Computed values

Within r²SCAN, Pd8InTe2 (C2/m) is found to have an average Pd Bader charge of -0.18 e, an average In Bader charge of 0.84 e and an average Te Bader charge of 0.29 e.